Computed values

compound & case & method & remark & ¹⁷O NMR quadrupolar coupling parameter C_Q [MHz] \\
\hline
low-density amorphous InGaZnO4 (4.75 g/cm³) & O atom (bonded to 1 In, 1 Ga and 1 Zn; 3.60 Å from the defect) at interstitial H (charge +1; as a hydroxyl; nearest metals Ga at 2.4 Å, Zn at 2.5 Å, Zn at 2.7 Å, Zn at 2.7 Å and Zn at 3.2 Å) & LAK on r2SCAN geometries & such values missed their lab check; a learned potential made the glass & 4.05 \\